DFT results

When CaMgCuAl (C2/m) is calculated with r²SCAN, the Mg NQCC (absolute value) is 4.94 MHz, the highest NQR transition frequency for Mg is 1.47 MHz, the Vzz(Cu) is 1.69 ×10²¹ V/m², the ηQ(Cu) is 0.02, the Cu NQCC (absolute value) is 9.01 MHz and the highest NQR transition frequency for Cu is 4.50 MHz. When BiGa₂IrO₈ (Cmmm) is calculated with r²SCAN, the Ga NQCC (absolute value) is 10.9 MHz and the highest NQR transition frequency for Ga is 6.16 MHz. When CsBiSnBr₆ (P312) is calculated with r2SCAN+rVV10, the Bi NQCC (absolute value) is 16.2 MHz, the highest NQR transition frequency for Bi is 2.70 MHz, the Vzz(Sn) is -0.094 ×10²¹ V/m², the ηQ(Sn) is 0.00, the Vzz(Br) is -16.5 ×10²¹ V/m² and the ηQ(Br) is 0.96. We ran r²SCAN on ScPd₂Si (Cmcm) and found that its Pd NQCC (absolute value) is 95.6 MHz, its highest NQR transition frequency for Pd is 27.9 MHz, its Vzz(Si) is -1.06 ×10²¹ V/m² and its ηQ(Si) is 0.96. We ran r2SCAN+U+rVV10 on MnVI₆ (C2/m) and found that its V NQCC (absolute value) is 8.02 MHz and its highest NQR transition frequency for V is 1.65 MHz. When VNi₉Sb₂ (P4/mmm) is calculated with r²SCAN, the Sb NQCC (absolute value) is 36.9 MHz and the highest NQR transition frequency for Sb is 11.1 MHz. When CsKSiO₃ (P-1) is calculated with r²SCAN, the K NQCC (absolute value) is 2.76 MHz, the highest NQR transition frequency for K is 1.42 MHz, the Vzz(Si) is 5.42 ×10²¹ V/m² and the ηQ(Si) is 0.82. We ran r2SCAN+U on MnCrTi₃(PO₄)₆ (P1) and found that its Cr NQCC (absolute value) is 24.7 MHz and its highest NQR transition frequency for Cr is 13.4 MHz. When CoAuGe₂ (R-3m) is calculated with r²SCAN, the Ge NQCC (absolute value) is 80.1 MHz and the highest NQR transition frequency for Ge is 13.4 MHz. We ran r2SCAN+U on K₂Cu₃RuF₁₂ (R-3m) and found that its Cu NQCC (absolute value) is 118 MHz, its highest NQR transition frequency for Cu is 58.9 MHz, its Vzz(Ru) is -24.1 ×10²¹ V/m², its ηQ(Ru) is 0.09, its Ru NQCC (absolute value) is 268 MHz and its highest NQR transition frequency for Ru is 80.1 MHz. When Hf2ZrNi2AuZn3 (Amm2) is calculated with r²SCAN, the Zr NQCC (absolute value) is 12.3 MHz, the highest NQR transition frequency for Zr is 3.65 MHz, the Vzz(Ni) is 6.73 ×10²¹ V/m², the ηQ(Ni) is 0.04, the Ni NQCC (absolute value) is 26.4 MHz and the highest NQR transition frequency for Ni is 13.2 MHz. We ran r2SCAN+rVV10 on C₁₅H₁₀BrNO₂ (Cc) and found that its Br NQCC (absolute value) is 639 MHz and its highest NQR transition frequency for Br is 320 MHz.